formula	symmetry	case	method	result
cubic scandium oxide	Ia-3	arsenic substitutional on oxygen	r²SCAN	shortest As–O bond length, q = +7 1.80 Å; off-centre displacement of the As atom at charge +7 1.88 Å
monoclinic zirconia	-	arsenic substitutional on oxygen, Wyckoff position 4e, coordinated by 3 Zr and 1 O at an average distance of 2.21 Å	DD-RSH-CAM	shortest As–O bond length, q = +7 1.73 Å; off-centre displacement of the As atom at charge +7 1.78 Å
rhombohedral yttrium oxyfluoride	-	arsenic substitutional on oxygen	r²SCAN	shortest As–O bond length, q = +1 1.99 Å; off-centre displacement of the As atom at charge +1 0.37 Å; shortest As–Y bond length, q = 0 2.57 Å; off-centre displacement of the As atom at charge 0 0.42 Å; shortest As–Y bond length, q = -1 2.54 Å; off-centre displacement of the As atom at charge -1 0.55 Å